Task: estimate the r2SCAN+DMFT at 600 K, paramagnetic result for Cu$_{5}$FeRh$_{6}$O$_{13}$ (P$\bar{6}$m2) (double counting: following, kelvin: 600).
Answer: DMFT gap in the paramagnetic phase 1.5 eV, largest screened local moment along one axis from paramagnetic DMFT 4.58 μB and maximum DMFT instantaneous local moment √⟨m_z²⟩ 4.62 μB

Q: What does DFT-PBEsol give for V₂ZnB₃ (Cmcm, no. 63)?
A: The volume is 9 Å^3/atom.